First-principles data

Y₂AuGa₃ (Fmmm), 197Au Mössbauer spectrum by DFT-r2SCAN → quadrupole splitting ΔE_Q of Au 3.76 mm/s, Au-site V_zz 35.4 ×10²¹ V/m², η of the EFG at Au 0.04
V(SO4)2 (C2/m), at 300 K by r2SCAN+U+rVV10 → median lifetime of heat-carrying phonons along the direction of highest thermal conductivity 2.1 ps
ZrTi₂Mn₉ (C2/m) by DFT-r2SCAN → distance to the convex hull 68 meV per atom
Y3IrSn2 (Pnma) by DFT-r2SCAN → Ir-site V_zz 40.8 ×10²¹ V/m², η of the EFG at Ir 0.06, absolute value of the nuclear quadrupole coupling constant of iridium 806 MHz, maximum iridium nuclear quadrupole resonance (NQR) frequency 403 MHz
orthorhombic Bi₂S₃(100)/tetragonal CdSnP₂(110) heterojunction by r2SCAN+rVV10 with HSE06 band edges → conduction band offset E_c(Bi₂S₃) − E_c(CdSnP₂) -1.05 eV
KAg₂SbS₄ (I4̄2m), at the r2SCAN+rVV10 geometry by G0W0 from HSE06 → theoretical E_g 1.9 eV
HfCrAl₆ (P4/mmm) by r2SCAN + SOC → Hf orbital moment for magnetization along the c axis -0.005 μB, Cr orbital moment for magnetization along the c axis 0.010 μB, orbital moment of Hf for a-axis magnetisation -0.011 μB, orbital moment of Cr for a-axis magnetisation 0.015 μB
Y₃Mg₂Au₃ (P6₃/mcm) by DFT-r2SCAN → Au-site V_zz -8.33 ×10²¹ V/m², η of the EFG at Au 0.77, absolute value of the nuclear quadrupole coupling constant of gold 110 MHz
NdPt2 (Fd-3m) by DFT-r2SCAN → Pt-site V_zz -22.8 ×10²¹ V/m², η of the EFG at Pt 0.00
Ca₂Mn₂P₂N (C2/m) by r2SCAN + SOC → orbital moment of Mn with magnetisation in the [0.26 0 1] direction -0.001 μB, μ_orb of Mn (spins ∥ b) 0.005 μB
ScVO4 (Cmcm), O vacancy, site 8f at 0 0.24 0.04 by DFT-HSE06 (remark: further charges may be stable) → (0/1+) donor level above the valence band 3.30 eV, (0/1+) donor level below the conduction band 1.33 eV
Sc₂Ir₆P (Fm3̄m) by DFT-r2SCAN → Ir-site V_zz -3.89 ×10²¹ V/m², η of the EFG at Ir 0.00, absolute value of the nuclear quadrupole coupling constant of iridium 76.8 MHz, maximum iridium nuclear quadrupole resonance (NQR) frequency 38.4 MHz
Ba₆AuZn₂N (P2₁/c) by DFT-r2SCAN → absolute value of the nuclear quadrupole coupling constant of zinc 3.37 MHz, maximum zinc nuclear quadrupole resonance (NQR) frequency 0.941 MHz, N-site V_zz -0.60 ×10²¹ V/m², η of the EFG at N 0.65, absolute value of the nuclear quadrupole coupling constant of nitrogen 0.298 MHz, maximum nitrogen nuclear quadrupole resonance (NQR) frequency 0.272 MHz
Zr₀.₅₉Ta₀.₃₄Ni₀.₀₇ amorphous alloy by DFT-r2SCAN (remark: a learned potential made the glass) → Young's modulus (Y) 63.537 GPa
iron(II) dihydrogen diphosphate (C2/c), at 600 kelvin by r2SCAN+U → % of heat-carrying phonon scattering from 4ph processes 14, wave-like tunneling share of κ_L in percent 34
Ca₂TaIr₃ (P6₃/mmc), 193Ir Mössbauer spectrum by DFT-r2SCAN → quadrupole splitting ΔE_Q of Ir 5.61 mm/s, Ir-site V_zz 36.0 ×10²¹ V/m², η of the EFG at Ir 0.25